Calculated properties

compound	symmetry	system	method	remark	result
In3Al2GaP6	Cm	-	DFT (r2SCAN)	-	static dielectric constant 11.3
Rh9BiP5	P1	near configuration	DFT (r2SCAN)	-	density of states within about 0.4 eV of the Fermi level 0.399 states/eV per atom
Ru11Rh3	P3m1	-	hybrid DFT (HSE06)	-	density of states within about 0.4 eV of the Fermi level 0.708 states/eV per atom; shear modulus (Hill average) 182.2 GPa; Young's modulus (Hill average) 465.5 GPa; elastic constant C11 616.4 GPa; elastic constant C12 229.3 GPa; elastic constant C13 190.2 GPa
ScRhGaAl4	P4/mmm	-	AM05	-	density of states within about 0.4 eV of the Fermi level 0.293 states/eV per atom
TiNi5	Cmmm	-	EAM (force field)	-	lowest optical phonon at the zone centre (negative if imaginary) 165.2 cm⁻¹
PtNi2Al3	Pmmm	In_Al (next to 6 Al, 6 Ni and 2 Pt), 1 in every 12 substituted	r2SCAN+SOC	-	density of states within about 0.4 eV of the Fermi level 0.404 states/eV per atom
VP4	C2/m	(001) surface, slab thickness = 19.5 Å	DFT (r2SCAN)	-	density of states within about 0.2 eV of the Fermi level 0.344 states/eV per atom
NiSnSb	R-3m	-	hybrid DFT (HSE06)	-	density of states within about 0.2 eV of the Fermi level 0.405 states/eV per atom
In5N3P2	R3m	(11-20) surface, slab thickness = 3.7 Å	r2SCAN+D3(BJ)-ATM	-	electron affinity 3.89 eV
Ga3AsSb2	Pmm2	neutral As interstitial, 24-atom cell, from the pure elements	PET-OMat-S (machine-learned potential)	-	formation energy 1.99 eV
Mg2CoBr6	P-31m	freestanding sheet, 1L nanosheet	PBEsol+DMFT	-	largest lasting moment of a d shell in the paramagnet 2.925 μB; largest instantaneous moment of a d shell 2.939 μB
Sc5BiTe4	Immm	(010) surface, slab thickness = 8.8 Å	DFT-PBEsol	-	work function 3.38 eV
FrRb2TaTe4	I-42m	neutral V_Ta, 32-site supercell, all Δμ = 0 relative to the elemental phases	DFT (r2SCAN)	-	formation energy 4.64 eV
La2MnRh4Ge3	P-4m2	neutral Mn_La, 30-atom simulation cell	DFT (r2SCAN)	not the ground state	density of states within about 0.4 eV of the Fermi level 0.527 states/eV per atom; spin polarisation near the Fermi level -6.13 %; net spin moment of the cell 16.79 μB; largest spin moment on one atom 4.577 μB
BeHg3S4	I-42m	-	DFT (r2SCAN)	-	lattice constant a 5.661 Å; lattice constant c 11.19 Å
ordered Mg0.4Cd0.6S0.4Se0.6	Cm	Cu_Mg (next to 1 S and 3 Se), 1 in every 6 substituted	r2SCAN+D3(BJ)	-	net spin moment of the cell 0.922 μB; largest spin moment on one atom 0.338 μB
A15 Nb3Si	Pm-3n	Co substituting for Nb, 1 in 24	DFT (r2SCAN)	-	substitution energy 0.29 eV
InGaNAs	Pmc21	(110) surface, 16.4 Å film	hybrid DFT (HSE06)	-	electron affinity 4.54 eV
ScSbSe	-	(110) film, about 11 Å thick (on the ordered crystal's own axes)	MS-B86bl	-	density of states within about 0.2 eV of the Fermi level 0.418 states/eV per atom
ordered Mg0.5Cd0.5S0.5Se0.5	Pmc2_1	(010) surface, slab thickness = 7.2 Å	DFT (r2SCAN)	-	surface energy 0.38 J/m²
ordered In0.8Al0.2P0.6As0.4	I-4m2	-	DFT (r2SCAN)	-	mean electron effective mass 0.08 electron masses
In8Sn3	C2/m	(100) surface, slab thickness = 10.2 Å	hybrid DFT (HSE06)	-	theoretical band gap 0.00 eV
Y5ZrSb6	C2/m	neutral V_Y (site 1 of 3), 36-site supercell, all Δμ = 0 relative to the elemental phases	DFT (LDA)	doubtful: it includes the strain energy of another functional's geometry	formation energy 4.10 eV
cinnabar-type HgO	-	Ge_Hg, 1 in every 12 substituted	DFT (LDA)	doubtful: it includes the strain energy of another functional's geometry	substitution energy -2.26 eV
SrCu4Sn2	I4/mcm	-	PET-OMAD-S (machine-learned potential)	-	volume 18.0 Å³ per atom
Sc3Ru2Ir	P4/mmm	neutral V_Ru, 24-site supercell, all Δμ = 0 relative to the elemental phases	PET-OMat-S (machine-learned potential)	-	formation energy 0.93 eV
MgCuZn2Se4	I-42m	(100) surface, slab thickness = 5.6 Å	hybrid DFT (HSE06)	-	theoretical band gap 0.00 eV
Ba2MgPd4Sb3	P-4m2	neutral Pd_Sb (4-fold site), 30-atom simulation cell	DFT (r2SCAN)	-	density of states within about 0.4 eV of the Fermi level 0.501 states/eV per atom
BaIn2Sb	P4mm	neutral V_Sb, 32-site supercell, all Δμ = 0 relative to the elemental phases	PET-OMat-S (machine-learned potential)	-	formation energy 1.43 eV
La2PtSe	R-3m	(11-20) surface, slab thickness = 12.4 Å	PET-OMAD-S (machine-learned potential)	-	surface energy 0.85 J/m²
SrGeTeO6	P312	(11-20) surface, slab thickness = 10.2 Å	hybrid DFT (HSE06)	-	mean distance to the nearest neighbour 1.917 Å; distance between the film's outermost nuclei 9.798 Å; shortest distance between two atoms 1.679 Å
SmOF	Pnma	(010) surface, 3.7 Å film	DFT (r2SCAN)	-	largest spin moment on one atom 4.903 μB